Computed values

| Formula | Space group | System | Functional | Result |
|---|---|---|---|---|
| SrNaAsS4 | Ama2 | - | diffusion Monte Carlo on cohesion (with LDA's fixed nodes, against r²SCAN+rVV10) | cohesive energy correction ΔE_coh from diffusion quantum Monte Carlo -0.12 eV/atom |
| BaCu2Te2 | Pnma | - | HSE06+D3 | E_f -0.96 eV/atom |
| Ga5Ni3Zr2 | Cmc21 | - | r2SCAN meta-GGA | bulk modulus K 140 GPa |
| Hf3TiC4 | Cmmm | double counting: fixed, bands: r2scan, kelvin: 600 | r²SCAN+DMFT at 600 K with a fixed double counting | DMFT magnetic-ion character of the band-edge states (lesser of the two edge values, 0 if there is no gap or a broad band defines it) 0.00 % |